Simulation summary

MgSbTe$_2$Br (#12) was studied in AM05, where its mean atomic volume equals 32 A^3/atom.
Within r2SCAN, a (100) slab of V$_5$Ru$_2$Fe (#139) (t$_{film}$ = 6.2 Å) is found to have a computed E$_{gap}$ of 0.0 eV.
A (10$\bar{1}$1) slab of LaYO$_3$ (#191) (t$_{film}$ = 12.1 Å) was studied in r2SCAN, where its valence band maximum below the vacuum level equals 4.1 eV.
Sc$_5$FeZn$_4$ (#123) was studied in PBEsol, where its formation energy equals -0.3 eV per atom.
MgNb2C (Cm) was studied in PBEsol (remark: doubtful: it relaxed to a cell whose proportions differ from the given one's by over 8%), where its computed E$_{gap}$ equals 0.0 eV.
A (110) slab of Pd$_3$In$_2$Sb (#63) (t$_{film}$ = 12.2 Å) was studied in r²SCAN+SOC, where its electron work function equals 4.5 eV.
Within r2SCAN, CuAgZnSiS4 (Pc) is found to have a mean atomic volume of 19 A^3/atom.
Within HISS, the (010) surface of Sr3Al2Ge2 (Immm) (9.6 Å film) is found to have an electronic DOS in a window of about ±0.2 eV centered on the Fermi energy of 0.375 states/eV per atom.
The neutral Na vacancy (V$_{Na}$) in NaLi$_4$NBr$_2$ (#166) (32-site supercell) was studied in HISS (remark: doubtful), where its total spin moment per cell equals 0.000 μB and its largest on-site spin moment equals 0.168 μB.
Within PBEsol, a neutral In-on-Ge antisite (In$_{Ge}$) in CdIn$_2$GeO$_6$ (#146) (relative to the pure elements, supercell of 40 atoms) is found to have a defect formation energy of 2.5 eV.
Within PBEsol, an Au substitutional on Mo (Au$_{Mo}$) in β-MoGe$_2$ (#139) (site fraction 1/16) is found to have a substitution energy E$_{sub}$ of 2.4 eV.
A (100) slab of Y$_2$ScGe$_2$ (#127) (t$_{film}$ = 3.6 Å) was studied in LDA, where its electron work function equals 3.2 eV.